Calculated properties

Within PBE, a neutral In vacancy in Sc2InAl2N5 in R-3m (40-atom cell) (remark: doubtful: the moment doesn't fit the electron count, so bands are partly filled on this k-mesh) is found to have a total magnetization of the cell of 1.21 μ_B and a highest spin moment of any atom of 0.142 μ_B.

A sheet of In2 S1 Se1 in R3m (1 monolayer) was studied in LDA (remark: doubtful), where its electron affinity (EA) equals 4.77 eV.

Within PBE, Ba1 Hf1 O6 Sr1 Ti1 in Cm is found to have an average distance from Ti to its 6 nearest neighbors of 1.990 Å and an average distance from Hf to its 6 nearest neighbors of 2.094 Å.

Sn(Si) in C3 Ge1 Si4 in P-43m (1-in-16 replacement) was studied in PBE, where its substitutional energy equals 1.48 eV.

Within PBEsol, a (0 1 0) slab of intermetallic Nb2WMo in Cmm2 (slab thickness = 9.2 Å) is found to have a computed band-gap energy of 0.00 eV.

Within PBEsol, a (1 1 0) slab of half-Heusler ZrPdSn (slab thickness = 8.9 Å) is found to have a mean nearest-neighbour distance of 2.660 Å, a distance between the top and bottom atomic planes of the slab of 6.998 Å and a minimum nearest-neighbour distance of 2.607 Å.

Within PBE, a (1 1 0) slab of body-centered cubic Ta (slab thickness = 21.1 Å) is found to have a DOS near E_F (about ±0.2 eV) of 1.333 states/eV per atom.

Ta(Hf) (site 2 of 2) in Ge1 Hf2 O8 Si1 in I-4 (1-in-4 replacement) was studied in PBE, where its unit-cell edge length a equals 4.828 Å, its c equals 10.44 Å, its average distance from the dopant site to its 8 nearest neighbors equals 2.180 Å and its relative change in volume per atom equals -0.767 %.